Computed values

We ran r²SCAN on Ag3Tl2BiO6 [C2/m] (+1.6% (100) biaxial strain) and found that its computed band gap is 1.35 eV. We ran HSE on Au4Ga3 [I4/mmm] (lattice parameters set to Au4Al3 values) and found that its computed band gap is 0.00 eV. When Cu4Hg2SiGeS8 [Pm] (+0.5% uniaxial deformation along [100]) is calculated with MS-B86bl, the computed band gap is 0.47 eV. When NbSeS4 [C2/c] is calculated with LDA+SOC, the computed band gap is 0.00 eV. We ran HSE on Ga2Te3 [Cm] and found that its computed band gap is 0.89 eV. Experimentally, Ga2Te3 (sphalerite type, F-43m) has a band gap of 1.1 eV. When ordered AlAs0.5Sb0.5 [Pmn2_1] is calculated with HSE, the computed band gap is 1.45 eV. We ran HSE12s on CdAu5Ag2 [Immm] and found that its computed band gap is 0.00 eV. We ran PBEsol+D3(BJ) on cesium hydrosulfide [R3m] and found that its computed band gap is 3.01 eV. We ran r²SCAN on Al2AsP [C222] and found that its computed band gap is 1.76 eV. We ran HSE on Si3CO8 [C2] and found that its computed band gap is 7.94 eV. We ran r²SCAN+D3(BJ)-ATM+SOC on In4GaP3As2 [R3m] (-1.5% uniaxial deformation along [11-20]) and found that its computed band gap is 0.23 eV. When Ba2Zn2SiAl [P-6m2] (lattice parameters set to Ba2Zn2SiSn values) is calculated with mBEEF, the computed band gap is 0.00 eV.